low-cristobalite SiO2(101) carrying 4.9 single (Q³) SiOH groups per 100 Å², reaction Sn-O-H* + InMe3 → Sn-O-InMe2* + CH4 (next cycle's ligand exchange; following O-H* + SnCl4 → O-SnCl3* + HCl and then O-SnCl3* + H2O → O-SnCl2(OH)* + HCl and then O-SnCl2(OH)* + H2O → O-SnCl(OH)2* + HCl and then O-SnCl(OH)2* + H2O → O-Sn(OH)3* + HCl; the grafted Sn is bonded to one O and one OH of the surface), cell area 1.63 nm² by r2SCAN+rVV10 (remark: other bonds change too; the starting surface has a lower form) -> zero-point correction to the activation barrier (from the adsorbed state) -0.09 eV, zero-point correction to the transition-state energy (relative to the separated reactants) -0.04 eV, zero-point correction to the reaction energy (from the separated reactants to the separated products) 0.04 eV